Computed values

[HSE06 hybrid DFT] CaTiPb2O6 [F-43m], on the lattice of SrTiPb2O6: calculated bandgap = 3.39 eV
[PBEsol+DMFT] beta-Cr2N [P-31m]: calculated bandgap = 0.00 eV [measured: band gap = 0 eV (metallic, no gap)]
[HSE06 hybrid DFT] Ba2 O6 Sc1 Sn1 [P4/mmm, no. 123], P4/mmm order with 33% unlike pairs: calculated bandgap = 0.00 eV
[DD-RSH-CAM] Ge2 O7 Pb2 Zn1 [P-421m, no. 113]: calculated bandgap = 4.56 eV